{"formula": "zinc-blende CdTe", "sg": "F-43m", "case": "Fe on Cd's site", "xc": "DD-RSH-CAM", "remark": "this method missed its lab check", "only stable charge state [e]": 0.00}
{"formula": "lone W adatom on Ti-terminated TiN(111) with nothing else adsorbed", "case": "non-reacted adsorption configuration", "xc": "DFT-PBEsol", "remark": "the same calculation in r2SCAN+rVV10 missed its lab check; includes a change of the slab's own moment; the program warned about an electronic state; the slab's magnetism may be an artefact", "single-atom adsorption strength relative to the gas-phase atom (higher = more strongly bound) [eV]": 6.28}
{"formula": "W (110), bare", "case": "HfCl4 adsorbed on a full inhibitor layer of benzenethiol (bound by PhSH → C6H5* + S* + ½ H2; 2.0 per nm²), A = 1.48 nm², P = 10 Pa", "xc": "transition-state theory on r²SCAN+rVV10", "remark": "not checked against measurements; with estimated vibrations", "log10 of the equilibrium site occupancy (fraction of sites) by the intact molecule at 250 °C, neglecting reactions": -2.1}
{"formula": "splitting of MoO2(C2H4)I* into co-products MoO2I* and C2H4* on the (110) face of molybdenum", "xc": "rev-vdW-DF2", "transition-state Mo–C bond length for the bond being broken [Å]": 3.53, "imaginary frequency of the transition state (magnitude, rigid slab) [cm⁻¹]": 78, "net adsorbate charge at the transition state from Bader analysis [e]": -2.64, "ΔZPE‡ (forward) [eV]": 0.00}
{"formula": "aqueous Si–Si hydrolysis of the silicon model cluster SiH2(OH)–SiH2OH", "case": "associative pathway in pure water, 3 extra explicit H2O", "xc": "r²SCAN-D4/SMD//B3LYP-D4", "remark": "this method missed its lab check", "Gibbs free energy of activation ΔG‡ at 25 °C for the greatest climb from the reactants or any previously reached minimum [kJ mol⁻¹]": 104.5, "per-bond log10 TST rate (rate in s⁻¹) in water alone at T = 25 °C": -5.5}
{"formula": "gas-phase reaction Ba(acac)2 → Ba(acac) + acac", "case": "acac: acetylacetonato", "xc": "ωB97M(2)//PBE0-D3(BJ)", "remark": "not checked against measurements", "BDE at 298 K [kJ mol⁻¹]": 469.7}
{"formula": "hydrogen-covered (0001) face of 4H-SiC with bilayer-high surface steps", "case": "reaction CH3(g) + H* → CH4(g) (abstraction by a radical) at a surface C atom at a step's edge, slab model with a 2.62 nm² lateral cell", "xc": "r²SCAN+rVV10", "remark": "not checked against measurements", "E_ads before reaction (negative = bound) [eV]": -0.16, "energy of the separated products relative to the separated reactants [eV]": -0.26, "reaction energy excluding product desorption (separated reactants to adsorbed products) [eV]": -0.40, "desorption energy of the gaseous product [eV]": 0.14}
{"formula": "gaseous CF3CH2I", "case": "name: 1,1,1-trifluoro-2-iodoethane", "xc": "ωB97X-D3(BJ)", "Hirshfeld charge q(F) per atom [e]": -0.08, "net Hirshfeld charge on the carbon atom carrying no hydrogen atoms [e]": 0.20, "Hirshfeld charge summed over the atoms of the CH2 moiety [e]": 0.02, "I Hirshfeld charge [e]": 0.03}